Simulation summary

compound  system  method  remark  result
α-cristobalite SiO2(101) with 4.9 single silanols per nm²  surface O atom (bonded to Si, and to Hf of the adsorbate; 0.4 Å below the adsorbate-free surface's top heavy atom) beside the adsorbed product of the step O-H* + Hf(OiPr)4 → O-Hf(OiPr)3* + iPrOH, coverage 0.61 per nm²  HSE06 ΔSCF on r2SCAN+rVV10 geometries  its lab check passed, but had no case like this; the product may have lower forms  O 1s binding energy (referenced to the vacuum level of the adsorbate-free surface, calibrated to one measured line) 536.78 eV; XPS chemical shift of O 1s from the substrate component -1.17 eV
amorphous HfO2 with 6.7 OH groups/nm²  surface O atom (bonded to 2 H and Hf; donating an H bond to F; 0.4 Å above the adsorbate-free surface's top heavy atom) beside intact adsorbed MoF6, coverage 0.84 per nm²  r2SCAN ΔSCF on r2SCAN+rVV10 geometries  its lab check passed, but had no case like this; one small patch, and a learned potential made the glass; partly dissociated, with a bond stretched by over 18%; a bond of the surface opens  O 1s binding energy (referenced to the vacuum level of the adsorbate-free surface, calibrated to one measured line) 538.80 eV; XPS chemical shift of O 1s from the substrate component 4.45 eV; initial-state term of ΔEB(O 1s) relative to the substrate line 2.32 eV; O 1s final-state shift vs. the substrate line 2.13 eV
amorphous Al2O3 with 7.2 OH groups/nm²  surface O atom (bonded to 2 Al; 4.9 Å below the adsorbate-free surface's top heavy atom) beside reacted CF2 (turned into CH2F2O (with H2O from the slab, with no bond to the surface)), coverage 0.90 per nm²  r2SCAN ΔSCF on r2SCAN+rVV10 geometries  its lab check passed, but had no case like this; one small patch, and a learned potential made the glass; the surface is metastable, as it has a lower form; other products may be lower  O 1s binding energy (referenced to the vacuum level of the adsorbate-free surface, calibrated to one measured line) 534.59 eV; XPS chemical shift of O 1s from the substrate component -1.44 eV; initial-state term of ΔEB(O 1s) relative to the substrate line -1.38 eV; O 1s final-state shift vs. the substrate line -0.06 eV
Si(111), with one OH on each top Si atom  surface O atom (bonded to H and Si; level with the surface's top heavy atom; one of 9 alike)  PBEsol ΔSCF on r2SCAN+rVV10 geometries  an idealized termination  oxygen 1s ionisation energy referred to the vacuum level and calibrated against one measured line 536.38 eV